DFT results

At the r²SCAN level, orthorhombic YRhGe (Pnma, orthorhombic) shows an a-axis length of 6.925 angstrom, a b-axis lattice constant of 4.293 angstrom, a c-axis lattice parameter of 7.554 angstrom, a ρ_calc of 7.822 g/cm3, a mean nearest-neighbour distance of 2.688 angstrom and a minimum distance between any two atoms of 2.537 angstrom.

At the GGA-PBEsol level, tetragonal MgLi₂SiS₄ (I-42m, tetragonal) shows an elastic stiffness c33 of 53.65 GPa, an elastic stiffness c44 of 22.21 GPa, a Hill-averaged Poisson ratio of 0.322, an isotropic aggregate V_P of 5.875 km s⁻¹, a shear sound speed (polycrystalline) of 3.011 km s⁻¹ and a Debye temperature derived from elastic moduli of 371.7 K.

At the MACE-MPA-0 (machine-learned potential) level, tetragonal Sr₂GaNbO₆ (I4/m, tetragonal) shows a volume per atom of 13 Å^3/atom.

According to HSE12s, Cr replacing vanadium (Cr(V)) in tetragonal V₂Ir₉Zn (P4/mmm, tetragonal) (1 out of 8) has a density of electronic states g(E) within roughly 0.4 eV on either side of the Fermi level of 0.525 states/eV per atom.

According to GGA-PBEsol, CoNiAl2 (P4/mmm) has an a-axis length of 2.857 angstrom, a c-axis lattice parameter of 5.653 angstrom, a ρ_calc of 6.177 g/cm3, a mean nearest-neighbour distance of 2.458 angstrom and a mean Co–neighbor distance (12 nearest neighbors) of 2.581 angstrom.

According to GGA-PBEsol, tetragonal HfRhNiZn (I-4m2, tetragonal) has a Debye temperature derived from elastic moduli of 318.9 K.

According to PET-OMat-S (machine-learned potential), the (110) surface of MgZn2Te3 (Cmc21) (12.8 Å film) has a γ_surf of 0.2 J/m^2.

According to r²SCAN, a thin film exposing the (10-10) face of Ba₇Sr₄Ca (film thickness ~12 Å, plane indexed on the ordered lattice) has a work function φ of 2.4 eV.

At the DFT-LDA level, a (100)-oriented surface of tetragonal Mg₄PdAl (I422, tetragonal) (16.8-Å-thick slab) shows a work function φ of 3.7 eV.

According to HSE, a (100)-oriented surface of tetragonal BaRhPdSb₂ (P4/nmm, tetragonal) (7.0-Å-thick slab) has a density of electronic states g(E) within roughly 0.2 eV on either side of the Fermi level of 0.645 states/eV per atom.

According to HSE, Se substituting for S in Sc3Te2S2 (P-1) (1 in 10) has a density of electronic states g(E) within roughly 0.4 eV on either side of the Fermi level of 0.259 states/eV per atom.

At the HSE level, CdZn3Se2Te2 (Cm) shows an a-axis length of 15.79 angstrom, a b-axis lattice constant of 4.260 angstrom, a c-axis lattice parameter of 7.395 angstrom, a ρ_calc of 5.447 g/cm3, a mean nearest-neighbour distance of 2.540 angstrom and a lattice parameter β (conventional cell) of 117.8 degrees.